DFT results

At the r²SCAN molecular dynamics level, one impact of a neutral 15 eV He atom on clean (100) surface of tungsten (incidence: normal, impact parameters: 1.18 Å and 1.79 Å (two first-layer W atoms), slab temperature: 0 K, depth origin: topmost host atom, positive downward) (remark: one trajectory, not a mean) shows a potential energy change ΔV at 13.7 fs along the trajectory of 6.56 eV, a potential energy change ΔV at 17.1 fs along the trajectory of 8.37 eV, a potential energy change ΔV at 27.6 fs along the trajectory of 5.29 eV, a potential energy change ΔV at 36.9 fs along the trajectory of 3.72 eV, a potential energy change ΔV at 42.3 fs along the trajectory of 0.80 eV and a potential energy change ΔV at 49.9 fs along the trajectory of 0.62 eV.
According to r²SCAN molecular dynamics, one impact of a neutral 42 eV Ar atom on (0001) surface of graphite (at normal incidence, aiming point 0.1 Å from the center of the largest gap between surface atoms, line of incidence 1.32 and 1.36 Å from two surface C atoms, substrate at 0 K, depths relative to the highest substrate atom, positive into the substrate) (remark: the total energy wasn't well conserved; one trajectory, not a mean) has a potential energy change ΔV at 0.9 fs along the trajectory of -0.02 eV, a potential energy change ΔV at 5.5 fs along the trajectory of 0.46 eV, a potential energy change ΔV at 10.1 fs along the trajectory of 3.83 eV, a potential energy change ΔV at 15.2 fs along the trajectory of 15.49 eV, a potential energy change ΔV at 17.7 fs along the trajectory of 21.24 eV and a potential energy change ΔV at 24.9 fs along the trajectory of 24.60 eV.
According to r²SCAN molecular dynamics, the recoil ejection of Ti from the surface of initially bare TiN(100), then modified (N replaced by O: 8.4 per nm²) (kick along the outward normal to the Ti atom, which has 2 Ti-N and 3 Ti-O bonds to the surface and lies 0.36 Å below the highest atom, 0.71 nm² cell at 0 K, one trajectory after a recoil of 6.922 eV) has a potential energy change ΔV at 10.02 fs along the trajectory of 0.84 eV, a potential energy change ΔV at 21.41 fs along the trajectory of 1.98 eV, a potential energy change ΔV at 34.43 fs along the trajectory of 3.24 eV, a potential energy change ΔV at 47.39 fs along the trajectory of 4.18 eV, a potential energy change ΔV at 67.04 fs along the trajectory of 5.05 eV and a potential energy change ΔV at 86.69 fs along the trajectory of 5.58 eV.
At the r²SCAN molecular dynamics level, the recoil ejection of SiF from the surface of Si(100)-(2×1), with one H on each dimer atom, then modified (H replaced by F: 5.1 per nm²) (kick along the outward normal to the group SiF as a whole, which has 3 Si-Si bonds to the surface and whose Si lies 1.52 Å below the highest atom, 1.18 nm² cell at 0 K, one trajectory after a recoil of 8.61 eV) shows a potential energy change ΔV at 8.8 fs along the trajectory of 0.94 eV, a potential energy change ΔV at 19.3 fs along the trajectory of 2.93 eV, a potential energy change ΔV at 29.8 fs along the trajectory of 4.51 eV, a potential energy change ΔV at 44.8 fs along the trajectory of 5.27 eV, a potential energy change ΔV at 61.3 fs along the trajectory of 5.50 eV and a potential energy change ΔV at 79.3 fs along the trajectory of 6.01 eV.
At the r²SCAN molecular dynamics level, the recoil ejection of C from the surface of clean TaC(100) surface (individual trajectory of carbon recoiling perpendicularly outward from the very top of the slab, initial kinetic energy 9.255 eV, 5 C–Ta bonds to the surface, 0 K, 0.79 nm² cell) shows a potential energy change ΔV at 51.16 fs along the trajectory of 7.97 eV and a potential energy change ΔV at 66.25 fs along the trajectory of 8.01 eV.
According to r²SCAN molecular dynamics, the recoil ejection of F from the surface of fluorinated monoclinic HfO2(001), with 7.6 bridging F per nm² (individual trajectory of fluorine recoiling perpendicularly outward from the very top of the slab, initial kinetic energy 8.735 eV, 2 F–Hf bonds to the surface, 0 K, 1.06 nm² cell) (remark: the fragment may still share charge with the slab where its flight was stopped) has a potential energy change ΔV at 5.84 fs along the trajectory of 1.08 eV, a potential energy change ΔV at 12.28 fs along the trajectory of 2.78 eV, a potential energy change ΔV at 18.36 fs along the trajectory of 3.95 eV, a potential energy change ΔV at 26.66 fs along the trajectory of 4.99 eV, a potential energy change ΔV at 36.08 fs along the trajectory of 5.69 eV and a potential energy change ΔV at 44.72 fs along the trajectory of 6.02 eV.
According to r²SCAN molecular dynamics, the recoil ejection of O from the surface of bare α-Al2O3(0001) (single trajectory, O bonded to 3 Al atoms of the slab and 0.14 Å lower than the highest atom, given 14.14 eV of kinetic energy along the outward normal, 1.37 nm² supercell, T = 0 K) has a potential energy change ΔV at 4.19 fs along the trajectory of 1.26 eV, a potential energy change ΔV at 8.7 fs along the trajectory of 3.61 eV, a potential energy change ΔV at 12.9 fs along the trajectory of 5.50 eV, a potential energy change ΔV at 18.65 fs along the trajectory of 6.88 eV, a potential energy change ΔV at 25.05 fs along the trajectory of 7.58 eV and a potential energy change ΔV at 32 fs along the trajectory of 8.09 eV.
According to r²SCAN molecular dynamics, one impact of a neutral 15 eV Ar atom on bare Mo(110) (incident along the normal, aimed at a point 0.1 Å from the highest Mo atom, on a line that passes 0.10 Å from Mo at the top and 1.47 Å from Mo 2.1 Å below the top, slab at 0 K, depths below the host's highest atom, negative above it) (remark: one trajectory, not a mean) has a potential energy change ΔV at 1.3 fs along the trajectory of -0.03 eV, a potential energy change ΔV at 8.9 fs along the trajectory of -0.03 eV, a potential energy change ΔV at 16.6 fs along the trajectory of 0.08 eV, a potential energy change ΔV at 24.3 fs along the trajectory of 1.11 eV, a potential energy change ΔV at 35 fs along the trajectory of 11.45 eV and a potential energy change ΔV at 55.1 fs along the trajectory of 4.73 eV.